Calculations on the (101) face of GaInAg2S4 in I-4 (terminated by S over Ga, from the bulk band edges) with HSE06 yield an ionization energy of 6.55 eV.

Calculations on the (110) face of cubic Mg3P2 (terminated by Mg3P over 2 P, from the bulk band edges) with r2SCAN yield an ionization energy of 5.22 eV.

With r2SCAN, we obtain for the (10-1) face of CrAlLa3S7 in P2_1 (terminated by 0.5 S (out of LaS) over a half-occupied layer of Cr, S, S, LaS0.5 (out of LaS) and LaS, from the bulk band edges) an ionization energy of 4.54 eV.

Calculations on the (110) face of thiospinel Sc2FeS4 (terminated by a half-occupied layer of ScS2 over FeScS2, from the bulk band edges) with r2SCAN yield an ionization energy of 5.11 eV.